First-principles data

Crystal & Space group & System & Method & Result \\
\hline
Rb2FeSe2O6 & R-3m & - & DFT (r2SCAN) & highest spin moment of any atom 3.599 Bohr magnetons \\
CrB-type manganese monoboride & - & - & DFT (r2SCAN) & density of states within about 0.4 eV of the Fermi energy 0.351 states/eV per atom; spin polarisation near the Fermi level 8.05 %; highest spin moment of any atom 2.233 Bohr magnetons \\
Cd4HgS4Te & Imm2 & (1 0 0) face, film 4.2 angstroms in thickness & DFT (PBEsol) & calculated E_g (direct) 1.285 eV \\
WZnAl2 & I-4m2 & - & PET-MAD-S 1.6 (machine-learned potential) & average volume per atom 15 Å3/atom \\
ordered GaP0.625As0.375 & P3m1 & neutral missing Ga atom (site 2 of 8), 48-atom supercell & DFT-LDA & calculated energy separation between the highest filled and lowest empty states 0.000 eV \\
SrTl2O2 & R-3m & In substituting for Tl, 1 in 14 & PET-OMat-S+D3(BJ) (machine-learned potential) & substitution energy -0.1 eV \\
Na2LiPSe4 & I-4 & - & DFT (PBEsol) & direction-averaged hole mass m_h (harmonic mean) 0.872 m_e \\
RhTeCl & C2/m & sheet, 2 layers & HSEsol & electron affinity (EA) 4.3 eV \\